Computed values

formula; symmetry; method; result; observed
Y₂Si₃O₃N₄; P4̄2₁m; GGA-PBEsol; magnetic moment 0.00 μB per atom; -
vanadium pentoxide; C2/m; r2SCAN+rVV10; "density ρ 3.50 g cm⁻³; decomposition energy ΔE_d (compound minus competing phases) 15 meV per atom; cohesive energy 5.94 eV atom⁻¹"; V2O5 (Pmmn): density = 3.357 g/cm³, cohesive energy = 5.56 eV per atom